Simulation summary

1. thermal ALD of RuSi on Ru/Si-terminated CsCl-type RuSi(110) from [RuCl2(CO)3]2, then SiH4, then H2, doses: 10 Pa for 2 s then 100 Pa for 10 s then 100 Pa for 10 s, with 5 s purges: a mean-field microkinetic model on r²SCAN+rVV10//rev-vdW-DF2 (worse than guessing on published processes) (remark: this model missed its lab check; growth from the precursor alone may be false; the model has no sink for the precursor's carbon, so any that stays limits growth; some by-products' volatility is assumed; unlimited, CVD-like growth from an endless supply of gas, off the film's composition; the amount may depend on the film's assumed reach; the outcome rests on a by-product's vapour pressure, which is very unsure) net per-cycle Ru growth at 400 °C 52 atoms/nm², net per-cycle Si growth at 400 °C 78 atoms/nm²
2. Ru(0001) surface under thermal ALD of Ru with RuCl₄, O₂ and NH₃ supplied in turn, doses: 10 Pa for 2 s then 100 Pa for 10 s then 100 Pa for 10 s, with 5 s purges: a mean-field microkinetic model on rev-vdW-DF2 (worse than guessing on published processes) (remark: this model missed its lab check; no growth of Ru, with solid RuO2 favoured; that may be false, as this functional puts deposition too far uphill) net per-cycle Ru growth at 100 °C 0.00 atoms/nm², net per-cycle Ru growth at 200 °C 0.00 atoms/nm², net per-cycle Ru growth at 300 °C 0.00 atoms/nm²